Simulation summary

DFT (PBEsol) run on SrMoFeP2 [No. 119], spin spiral, turn angle 120° finished: mean distance to the nearest neighbour = 2.513 Å
DFT (r2SCAN) run on TiV3O8 [No. 6], under +3.6% shear between [100] and [010] finished: mean distance to the nearest neighbour = 1.774 Å, shortest distance from V to its first shell of neighbours = 1.681 Å, longest distance from V to its first shell of neighbours = 1.942 Å
DFT (r2SCAN) run on Mn3FeGe2F12 [C2], on the lattice of Mn3FeSn2F12 finished: mean distance to the nearest neighbour = 1.994 Å, mean distance from the Ge site to its 6 nearest neighbours = 2.383 Å
DFT (r2SCAN) run on A15 Nb3Al [Pm-3n], -1.5% uniaxial strain along [001], other dimensions held finished: mean distance to the nearest neighbour = 2.627 Å, shortest distance from Al to its first shell of neighbours = 2.875 Å, longest distance from Al to its first shell of neighbours = 2.889 Å
DFT (PBEsol) run on α-CsReO4 [No. 141] (remark: doubtful) finished: mean distance to the nearest neighbour = 1.952 Å
DFT (r2SCAN) run on Pt4Ni3PdAu4Al4 [No. 107], at the lattice parameters of Pt4Ni3PdAu4Ga4 finished: mean distance to the nearest neighbour = 2.565 Å, mean distance from the Al site to its 12 nearest neighbours = 2.654 Å
DFT (r2SCAN) run on Ir8Si [No. 139], at the lattice parameters of Ni8Si finished: mean distance to the nearest neighbour = 2.415 Å, mean distance from the Ir site to its 12 nearest neighbours = 2.458 Å
DFT (r2SCAN) run on ordered Sr0.2Ca0.8Ag [No. 123], +1% biaxial (001) strain at constant perpendicular cell length finished: mean distance to the nearest neighbour = 3.224 Å, shortest distance from Sr to its first shell of neighbours = 3.411 Å, longest distance from Sr to its first shell of neighbours = 3.816 Å
DFT (r2SCAN) run on InAl2GaAs2Bi2 [Cm], on the lattice of InAl2GaAs2Sb2 finished: mean distance to the nearest neighbour = 2.531 Å, mean distance from the Bi site to its 4 nearest neighbours = 2.702 Å
DFT (r2SCAN) run on Y6PdIn2 [No. 189], under +2.4% shear between [1-100] and [11-20] finished: mean distance to the nearest neighbour = 3.108 Å, shortest distance from Pd to its first shell of neighbours = 2.879 Å, longest distance from Pd to its first shell of neighbours = 2.902 Å
DFT (r2SCAN) run on Bi3SbS3 [P21/m], +2% biaxial strain in the (100) plane, other dimensions held finished: mean distance to the nearest neighbour = 2.709 Å, shortest distance from Sb to its first shell of neighbours = 2.971 Å, longest distance from Sb to its first shell of neighbours = 3.550 Å
DFT (r2SCAN) run on Co2Ga3 [P-3m1], +2% uniaxial strain along [0001], other dimensions held finished: mean distance to the nearest neighbour = 2.429 Å, shortest distance from Ga to its first shell of neighbours = 2.403 Å, longest distance from Ga to its first shell of neighbours = 2.913 Å
DFT (PBEsol) run on Mg2TiO4 [No. 164], at the lattice parameters of Mg2SiO4 finished: mean distance to the nearest neighbour = 1.851 Å, mean distance from the Ti site to its 4 nearest neighbours = 1.801 Å
DFT (r2SCAN) run on Ca2Pd3AgSn4 [P-4m2], on the lattice of Ca2Pd3AgGa4 finished: mean distance to the nearest neighbour = 2.652 Å, mean distance from the Sn site to its first shell of neighbours = 2.564 Å
DFT (r2SCAN) run on AgCu3 [No. 12], +2.4% biaxial (001) strain at constant perpendicular cell length finished: mean distance to the nearest neighbour = 2.600 Å, shortest distance from Ag to its first shell of neighbours = 2.665 Å, longest distance from Ag to its first shell of neighbours = 2.737 Å
DFT (r2SCAN) run on YbIn2O4 [C2/m], +3% shear strain between [0001] and [1-100] finished: mean distance to the nearest neighbour = 2.084 Å, shortest distance from O to its first shell of neighbours = 1.988 Å, longest distance from O to its first shell of neighbours = 2.304 Å
rev-vdW-DF2 run on NiGa2S4 [C2/m], -4.5% biaxial strain in the (001) plane, other dimensions held finished: mean distance to the nearest neighbour = 2.262 Å, shortest distance from Ga to its first shell of neighbours = 2.232 Å, longest distance from Ga to its first shell of neighbours = 2.294 Å
DFT (r2SCAN) run on BaTa2As2O11 [No. 166], under +4.5% shear between [1-100] and [11-20] finished: mean distance to the nearest neighbour = 1.824 Å, shortest distance from As to its first shell of neighbours = 1.661 Å, longest distance from As to its first shell of neighbours = 1.702 Å
DFT (r2SCAN) run on calcium titanate-type MgAl2O4, +3.6% biaxial (001) strain at constant perpendicular cell length finished: mean distance to the nearest neighbour = 1.931 Å, shortest distance from Al to its first shell of neighbours = 1.855 Å, longest distance from Al to its first shell of neighbours = 2.048 Å
DFT (PBEsol) run on CaScAgTe3 [Cmcm], on the lattice of SrScAgTe3 finished: mean distance to the nearest neighbour = 2.865 Å, mean distance from the Ca site to its 10 nearest neighbours = 3.458 Å
DFT (r2SCAN) run on Fe7Mn3 [P3m1], +4.5% shear strain between [0001] and [11-20] finished: mean distance to the nearest neighbour = 2.349 Å, shortest distance from Mn to its first shell of neighbours = 2.356 Å, longest distance from Mn to its first shell of neighbours = 2.553 Å
DFT (r2SCAN) run on TiS2, isolated sheet, +3% in-plane biaxial strain finished: mean distance to the nearest neighbour = 2.449 Å, height between the outermost atoms = 2.723 Å, shortest distance from S to its first shell of neighbours = 2.449 Å, longest distance from S to its first shell of neighbours = 2.449 Å
DFT (r2SCAN) run on CoNi3Ge2 [No. 99], at the lattice parameters of PtNi3Ge2 finished: mean distance to the nearest neighbour = 2.368 Å, mean distance from the Co site to its 13 nearest neighbours = 2.792 Å
r2SCAN+rVV10 run on TiPbC2 [P3m1], on the lattice of GePbC2 finished: mean distance to the nearest neighbour = 1.991 Å, mean distance from the Ti site to its first shell of neighbours = 1.998 Å